Simulation summary

* RbK4CuSb2 in R-3m, rhombohedral: AM05 atomic volume 36.5 Å^3/atom
* ordered Hf0.2Zr0.8Zn in P4/mmm, tetragonal, -1.6% uniaxial strain along [100]: HSE06 atomic volume 18.3 Å^3/atom
* ZrIrSi in P-62m, hexagonal: PET-OMAD-S (machine-learned potential) atomic volume 15.7 Å^3/atom
* Sn2PtS6 in P-3m1, trigonal: r2SCAN+rVV10 atomic volume 21.6 Å^3/atom